DFT results

We ran DFT-r2SCAN on ZnNiLa in P-62m (DFT-r2SCAN optimised crystal structure) and found that its ρλ along the a axis at constant λ is 19.5 ×10⁻¹⁶ Ω m², its ρλ along the c axis at constant λ is 10.2 ×10⁻¹⁶ Ω m² and its ρλ product (constant mean free path, from the direction-averaged conductivity) is 15.0 ×10⁻¹⁶ Ω m².

When beta′-ZnAg in Pm-3m (DFT-r2SCAN optimised crystal structure) is calculated with r²SCAN with spin–orbit coupling, the ρ₀λ product (constant mean free path approximation) is 8.17 ×10⁻¹⁶ Ω m².

When B2 YCd in Pm-3m (r2SCAN structure) is calculated with DFT-HSE06, the ρ₀λ product (constant mean free path approximation) is 13.1 ×10⁻¹⁶ Ω m².

When ZnPd<sub>2</sub> in Pnma (r2SCAN-relaxed structure, b < a < c) is calculated with DFT-PBEsol, the ρλ along the a axis at constant λ is 14.0 ×10⁻¹⁶ Ω m², the product of bulk resistivity and electron mean free path for current along b, with constant mean free path is 26.9 ×10⁻¹⁶ Ω m², the ρλ along the c axis at constant λ is 14.8 ×10⁻¹⁶ Ω m² and the ρλ product (constant mean free path, from the direction-averaged conductivity) is 17.0 ×10⁻¹⁶ Ω m².

We ran DFT-HSE06 on Ni<sub>2</sub>CaP<sub>2</sub> in I4/mmm (DFT-r2SCAN optimised crystal structure) and found that its ρλ along the a axis at constant λ is 13.5 ×10⁻¹⁶ Ω m², its ρλ along the c axis at constant λ is 10.8 ×10⁻¹⁶ Ω m² and its ρλ product (constant mean free path, from the direction-averaged conductivity) is 12.5 ×10⁻¹⁶ Ω m².

When BiPd in P6<sub>3</sub>/mmc is calculated with RPBE (remark: not checked against measurements), the ρλ along the a axis at constant λ is 10.0 ×10⁻¹⁶ Ω m², the ρλ along the c axis at constant λ is 12.1 ×10⁻¹⁶ Ω m² and the orientation-averaged ρ₀λ figure of merit in the constant-mean-free-path approximation is 10.6 ×10⁻¹⁶ Ω m².

When ReTaSi in P-62m (DFT-r2SCAN optimised crystal structure) is calculated with DFT-PBEsol, the ρλ along the a axis at constant λ is 20.5 ×10⁻¹⁶ Ω m², the ρλ along the c axis at constant λ is 11.9 ×10⁻¹⁶ Ω m² and the ρλ product (constant mean free path, from the direction-averaged conductivity) is 16.5 ×10⁻¹⁶ Ω m².

We ran DFT-PBEsol on BaSi in Cmcm (r2SCAN structure, axes c < a < b) and found that its ρλ along the a axis at constant λ is 76.6 ×10⁻¹⁶ Ω m², its product of bulk resistivity and electron mean free path for current along b, with constant mean free path is 122 ×10⁻¹⁶ Ω m², its ρλ along the c axis at constant λ is 30.0 ×10⁻¹⁶ Ω m² and its ρλ product (constant mean free path, from the direction-averaged conductivity) is 54.9 ×10⁻¹⁶ Ω m².